First-principles data

Compound; Symmetry; Method; Result
C12H8BrCuN2; P-1; r2SCAN+rVV10; "avg. Bader vol. (N) 12.9 Å^3; avg. Bader vol. (H) 6.5 Å^3; avg. Bader vol. (Cu) 14.6 Å^3; avg. Bader vol. (C) 11.0 Å^3; avg. Bader vol. (Br) 38.5 Å^3"
CeCoSi; P4/nmm; r2SCAN meta-GGA; "L* (CIELAB colour) 76; a* (CIELAB colour) 0.00; CIELAB b* 8; chroma C* 8"